Computed values

HSE06 hybrid DFT predicts that nitrogen on the oxygen site near the interface of a-Al2O3 on a-InGaZn4O7 (site in the amorphous Al2O3 film, 5.2 Å off interface 1, CN = 3 (Al)) (remark: one site in one model; shallow levels aren't counted) has a stable charge state at the a-InGaZn4O7 VBM of 1 e and a stable charge state at the CBM of amorphous InGaZn4O7 of -1 e.
TASK predicts that an O vacancy with 2 N in place of 2 O beside it near the interface of amorphous HfO2 on amorphous InGaZn4O7 (0.6 Å into the amorphous InGaZn4O7 from interface 1) (remark: one site in one model; shallow levels aren't counted; involves a charge at which two N have bonded as N2 or its anion; the defect moves or rebonds away from this site; includes a wider rearrangement of the stack; a more oxidized form may be more stable) has a stable charge state at the a-InGaZn4O7 VBM of 6 e.